We ran DFT (PBEsol) on Mn at the Σ3(111)[1-10] coherent twin boundary in fcc Cu (on Cu sites, solute coverage 6.02 atoms/nm²) (remark: the solute's site lies off the boundary plane) and found that its magnetic moment at the Mn solute site is 3.31 μ_B.